DFT results

Calculations on N(CH<sub>3</sub>)<sub>3</sub> adsorbate on Ni<sub>2</sub>Al<sub>3</sub>(10-11), Al-terminated with rev-vdW-DF2 yield a minimum bond length from adsorbed-species nitrogen to surface aluminum of 2.22 angstrom and a maximum C-N bond length within the adsorbate of 1.49 angstrom.